First-principles data

RS-DDH gives Y₂ScInN₄ [Cmmm, no. 65] (-1% uniaxial strain along [010]) a calculated E_gap of 1.59 eV.
r²SCAN+SOC predicts that InGa₄AlP₆ [P3m1, no. 156] has an atomic volume of 21.2 Å3/atom.
MS2 gives CaScS₂ [P6₃/mmc, no. 194] (remark: doubtful: it includes the strain energy of another functional's geometry) a formation energy per atom of -2.10 eV atom⁻¹.
HSE06+D3 predicts that ordered As₂Se₁.₅Te₁.₅ [Cm, no. 8] has an atomic volume of 25.6 Å3/atom.